Computed values

When an In atom (bonded to 4 O at 2.00 to 2.47 Å and 1 N at 2.15 Å; bonded to the added N; 0.1 Å into the amorphous SiO2 from the interface) at an O vacancy with added N (charge 0; spin moment 1 μB; 1.3 Å into the amorphous InGaZnO4 from the interface) in a stack of non-crystalline SiO2 layer over a non-crystalline InGaZnO4 underlayer is calculated with r2SCAN ΔSCF on HSE06 geometries (remark: atoms' shifts narrowly missed their lab check; one small model of the interface; the mean of any spin-split line; includes this model's interface dipole), the In 3d core-level shift with respect to the mean binding energy in the interior of a-InGaZnO4 without the defect is -0.04 eV.

When Ru(EtCp)2 adsorbed on Ru(10-15) precovered with 5.9 O per nm² (1.69 nm² cell) is calculated with RPBE//rev-vdW-DF2 (remark: the same calculation in rev-vdW-DF2 missed its lab check on clean surfaces; the layer rearranges into a higher form than its reference, and a lower one may exist; an adsorbate's ring lies on the surface, and has nearly left its metal; an adsorbed state may be short-lived; the search may have missed a lower arrangement of the layer), the adsorbate binding energy (negative = attractive) is 0.81 eV and the change in adsorption energy relative to the clean surface (positive = weaker binding) is 0.52 eV.